DFT results

[r2SCAN meta-GGA] monoclinic CsLiCoS2 (space group P21/c): density = 3.80 g/cm³, energy above competing phases = -51 meV/atom, cohesive energy = 3.73 eV/atom